HgAl₂Se₂ [No. 12] by DFT (PBEsol) -> highest Γ-point phonon frequency of the simulation cell 455.4 cm-1
In₂AlGaP₃As [No. 8] by hybrid DFT (HSE06) -> highest Γ-point phonon frequency of the simulation cell 401.1 cm-1, mixing enthalpy with respect to Cmm2 In₂Ga₂P₃As and Cmm2 In₂Al₂P₃As 0.819 meV atom⁻¹
InGeScTe₃ [No. 5] by DFT (PBEsol) -> highest Γ-point phonon frequency of the simulation cell 216.3 cm-1
VIrRhZn [No. 44] by MACE-MPA-0 (machine-learned potential) -> highest Γ-point phonon frequency of the simulation cell 209.8 cm-1
RbVCl₃ [No. 194] by MACE-MPA-0 (machine-learned potential) (remark: not the ground state) -> highest Γ-point phonon frequency of the simulation cell 255.8 cm-1
FrCsBaSrF₆ [No. 216] by DFT (r2SCAN) -> highest Γ-point phonon frequency of the simulation cell 434.4 cm-1
Hg₃Cu [No. 221] by MACE-MPA-0 (machine-learned potential) -> highest Γ-point phonon frequency of the simulation cell 113.6 cm-1
Sr₂MgAs₂ [No. 36] by DFT (r2SCAN) -> highest Γ-point phonon frequency of the simulation cell 281.9 cm-1
C2BiSbO6 [R3m] by DFT (LDA) -> highest Γ-point phonon frequency of the simulation cell 1512 cm-1
SnPb3S2Se2 [Cm] by MACE-MPA-0 (machine-learned potential) -> highest Γ-point phonon frequency of the simulation cell 191.0 cm-1, mixing enthalpy with respect to C2/m Pb₂SSe and C2/m Sn₂SSe 2.265 meV atom⁻¹
CaNbNO₂ [No. 108] by DFT (r2SCAN) -> highest Γ-point phonon frequency of the simulation cell 934.6 cm-1
LaYLuAlO6 [R3] by DFT (r2SCAN) -> highest Γ-point phonon frequency of the simulation cell 700.3 cm-1, mixing enthalpy with respect to R3̄ Y₂LuAlO₆ and R3̄ La₂LuAlO₆ 5.156 meV atom⁻¹
K₂RbBiF₆ [No. 146] by DFT (r2SCAN) -> highest Γ-point phonon frequency of the simulation cell 425.9 cm-1, mixing enthalpy with respect to R3 Rb₃BiF₆ and R3 K₃BiF₆ 2.042 meV atom⁻¹
MnO [R3m] by PET-OMat-S (machine-learned potential) (remark: doubtful: it relaxed to a cell whose proportions differ from the given one's by over 8%) -> highest Γ-point phonon frequency of the simulation cell 457.4 cm-1
KCuCdS₂ [No. 67] by DFT (LDA) -> highest Γ-point phonon frequency of the simulation cell 418.3 cm-1
AgSbS₃ [No. 63] by DFT (r2SCAN) -> highest Γ-point phonon frequency of the simulation cell 483.0 cm-1